Computed values

Calculations on cyclo[CCHCHCHCHCH]_ad + O_ad → cyclo[CCCHCHCHCH]_ad + OH_ad on the (110) surface of Mo with rev-vdW-DF2 (remark: this method missed its lab check) yield an activation energy relative to the separately adsorbed reactants of 1.62 eV.
Calculations on the dissociation of an isolated WF3Cl3 molecule into WF2Cl3 and F⁻ upon capture of a free electron with B2GP-PLYP-D3(BJ)//ωB97X-D3(BJ) (remark: not checked against measurements) yield a 0 K thermochemical limit for the reaction of 0.81 eV.
With DFT-r2SCAN, we obtain for the point defect H_i in GaAs (gallium(III) arsenide) (charge -1, C3v symmetry, local vibrational mode: the highest of 2, mainly a stretch of Ga-H) a fractional contribution of the defect's hydrogen atom to the kinetic energy of the mode of 0.99 and a displacement angle θ relative to ⟨111⟩ (defect H) of 0 degrees.
With PBEsol on r2SCAN+rVV10 geometries, we obtain for a free-standing Hf0.5Zr0.5O2 slab (parent phase: polar orthorhombic Pca21, orientation: (111), cation layers: 5) (Ps along c, interleaved Hf and Zr atomic layers, double-sided H2O adsorption, 5 per side per 45 Å² cell) (remark: not checked against measurements; some molecules are loosely bound and turn easily; sensitive to the arrangement of H) a vacuum level difference between the polar faces (positive minus negative) of -2.41 eV.
Calculations on the reaction Si-H + NH3 → Si-NH2 + H2 of one molecule with one Si-H bond in a-SiN:H with 20 at.% H (Si44N62H26 model) (at the bond site of the lowest-energy saddle point identified) with r2SCAN+rVV10 (remark: barely checked against measurements; the glass is a bond-switching model; probably about 0.2 eV too low, to judge by coupled cluster on molecules) yield a ΔE‡ relative to the molecule's lowest minimum beside the bond of 1.43 eV.
With r2SCAN+rVV10, we obtain for the reaction C2H2(g) → C2H2* (addition to dangling bonds; one C atom bonds to each site) at the two atoms of one dimer (bare Ge and bare Ge) on clean Ge(001) 2×1 (2.56 nm² supercell) a zero-point vibrational energy (ZPVE) correction to the barrier height, measured from the adsorbed state of -0.02 eV, a zero-point vibrational contribution to the energy of the activated complex, relative to the separated reactants of 0.01 eV, a ZPE contribution to the adsorption energy of the precursor state before reaction of 0.02 eV and a change in the product's energy relative to the separated reactants on including ZPE of 0.12 eV.
With DFT-HSE06, we obtain for one added water molecule (whole or as two hydroxyls) in amorphous Ga-Zn oxide (Ga:Zn = 1:5) (at a site beside a void where it rests at charge 0 as two hydroxyls, with O bonded to Zn at 1.94 Å, Zn at 2.01 Å, Zn at 2.36 Å, and O bonded to Zn at 2.12 Å, Zn at 2.13 Å, Zn at 2.14 Å, Fermi level at the conduction band minimum, against water vapour) (remark: a learned potential made the glass; not checked against measurements, and a related check on crystals missed; without dispersion; one site in one model) a charged-state formation energy (q = 0) of -1.54 eV.
With ωB97M-V//ωB97X-D3(BJ), we obtain for the gas-phase electron-impact dissociative ionization HfCl(NH2)2 + e⁻ → NH2⁺ + HfCl(NH2) + 2e⁻ (remark: not checked against measurements; the spin-orbit correction may lower a closed shell slightly too much) a 0 K thermochemical limit for the reaction of 15.47 eV.
Calculations on the point defect Fe_Si in beta-silicon nitride in P6_3/m (overall spin moment 5 μB when the defect charge is -1, 4 μB when it is -2) with HISS (remark: this method missed its lab check) yield a double acceptor level (-2/-1) above Ev of 3.92 eV and a double acceptor level (-2/-1) below Ec of 2.71 eV.
With rev-vdW-DF2, we obtain for the bond-breaking step that turns adsorbed AlClI into adsorbed AlCl plus iodine adatom on Al/Co-terminated CoAl(110) (remark: this method puts whole depositions too far uphill; a bond is so stretched that an adsorbate may be little more than its pieces) a ΔrE for separately adsorbed species of -0.16 eV.
Calculations on Sn_In–V_O in InGaZnO4 (IGZO) in P2/m (in the cation-ordered cell, at the In site with 6 O nearest neighbours (average bond 2.19 Å) and the O site with 3 In and 1 Zn nearest neighbours (average bond 2.12 Å), spin moment 1 μB for charge +2 and 0 μB for charge +1) with DFT-r2SCAN (remark: one charge is never the lowest (negative U); the pair isn't bound at some charges; such energies were too low in their lab check) yield a vertical electron photoionization energy of the defect in charge state +1 of 1.70 eV and a vertical emission energy for radiative hole capture at charge state +1 of 0.09 eV.
Calculations on (Sc, Nb):Hf0.5Zr0.5O2, antipolar orthorhombic Pbca, Sc/(all cations) = 12.5%, Nb/(all cations) = 12.5% (fully relaxed Hf12Zr12Sc4Nb4O64 supercell, one special quasi-random structure) with r2SCAN+rVV10 (remark: not checked against measurements) yield an energy relative to the polar orthorhombic Pca2_1 phase of -15.6 meV per formula unit.
Calculations on gaseous SiHF2Cl (name: chlorodifluorosilane) with r2SCAN-D4//ωB97X-D3(BJ) (remark: this method's mean absolute error is over its lab check's limit) yield a vertical ionisation energy (VIE) of 12.45 eV.
With rev-vdW-DF2//r2SCAN+rVV10, we obtain for the reaction In(NMe2)* + F* + Ga(NMe2)3(g) → In(NMe2)2* + GaF(NMe2)2(g) at a top In atom (originally bonded to 6 F) on InF3 surface with (01-12) orientation (1.17 nm² supercell) (remark: not checked against measurements) an energy change on ligand uptake of 0.07 eV.
Calculations on interstitial H near the interface of amorphous HfO2 on amorphous SiO2 (0.5 Å into the amorphous SiO2 from interface 2, bonded to 1 O at charge +1, bonded to 1 Si at charge -1) with DFT-HSE06 (remark: one site in one model; the H stays a proton, with its electrons on the stack's own atoms) yield a total spin magnetization in charge state 0 of 1 μB, a shortest bond length of the H atom, to O, charge state 0 of 0.988 Å, an atomic charge of H in the intrinsic atomic orbital basis, charge state 0 of 0.39 e and a maximum on-site spin moment from Hirshfeld partitioning, on Hf, charge state 0 of 0.37 μB.
Calculations on a parallel bilayer of CdI2-type ZnCl2 on H-MoTe2 in AbA AbC stacking (atomic planes listed from the bottom, A/B/C for anions, layers strained to share one in-plane unit cell) with HSE06-D3(BJ) on r2SCAN+rVV10 geometries (remark: not checked against measurements) yield an electrostatic potential jump from the vacuum below to the vacuum above of 75.1 mV.
With rev-vdW-DF2, we obtain for the reaction IrO(MeCp)* → Ir(MeCp)* + O* on Ir(211) (remark: this method missed its lab check) a forward activation barrier from the adsorbed reactant of 0.36 eV.
With transition-state theory on HSE06-D3(BJ)//r2SCAN+rVV10, we obtain for the reaction O-H* + Hf(NMe2)4 → O-Hf(NMe2)3* + HNMe2 (Hf(NMe2)4 = tetrakis(dimethylamido)hafnium) at a full inhibitor layer of acetylacetone (enol) (bound by Hacac + OH* → C5H7O2* + H2O; 2.0 per nm²) on amorphous TiO2 with 4.1 OH per nm² (1.46 nm² cell, gas at 10 Pa) (remark: not checked against measurements; one patch of a glass that a learned potential made; with estimated vibrations) a log10 of the net turnover frequency in s⁻¹ at 150 °C, neglecting competing reactions of -2.3, a log10 of the net turnover frequency in s⁻¹ at 250 °C, neglecting competing reactions of -3.2 and a log10 of the net turnover frequency in s⁻¹ at 350 °C, neglecting competing reactions of -3.8.
Calculations on the point defect C_i in m-hafnium dioxide (spin magnetic moments of 0 and 1 μB in charge states 0 and -1, respectively, metastable in charge state 0) with DD-r2SCAN (remark: a lower electronic state was found; one charge is never the lowest (negative U); such values missed their lab check) yield a full width at half maximum of the emission band at 0 K for electron capture at charge 0 of 0.56 eV.
With transition-state theory on ωB97M-V//r2SCAN+rVV10, we obtain for H2 adsorbed on a full inhibitor layer of CF3COOH (bound by CF3COOH + OH* → C2O2F3* + H2O; 0.7 per nm²) on methylated a-SiO2 (SiOCH model) with 2.8 Si-CH3 and 1.4 OH per nm² (A = 1.45 nm², P = 10 Pa) (remark: r2SCAN+rVV10 missed its lab check on layers' densities and losses; one patch of a glass that a learned potential made; the slab may have a lower form) a log10 of the fractional coverage of physisorbed or chemisorbed intact molecules in equilibrium with the gas at 250 °C, not counting reactions of -6.7.
Calculations on the reaction Ru(cyclo[CH2CHCHCHCHCH])* → Ru* + cyclo[CH2CHCHCHCHCH]* on Ru/Si-terminated CsCl-type RuSi(110) with optB88-vdW//rev-vdW-DF2 (remark: the same calculation in rev-vdW-DF2 missed its lab check; a much lower path may exist; DFT didn't follow the whole path) yield a forward activation barrier from the adsorbed reactant of 1.77 eV.
With DFT-PBEsol, we obtain for the step edge parallel to [1-10] between (110) terraces of W (tungsten) in Im-3m (unreconstructed, monatomic step, from vicinal (3 3 -2), terrace width 4.7 Å) (remark: such dipoles came out smaller than the few measured ones) a step-induced dipole moment μ per edge repeat (μ > 0 lowers the work function) of 0.378 D.
With PBE0-D3(BJ), we obtain for the gas-phase reaction BH2Br → BBr + H2 (remark: the same calculation in ωB97M-V missed its lab check on main-group barriers) an activation enthalpy ΔH‡ at 298 K, one step of 367.6 kJ mol⁻¹ and a ΔS‡(298 K, 1 bar), single step of 8 J/(mol K).
With TASK, we obtain for an O vacancy near the interface of amorphous Al2O3 on amorphous SiO2 (4.4 Å into the amorphous Al2O3 from interface 1, at a site bonded to 3 Al) (remark: one site in one model; not converged with the cell's size; a lower structure may be missing; the same calculation in HSE06 missed its lab check) a (+2/0) charge transition level above the a-Al2O3 VBM of 3.22 eV.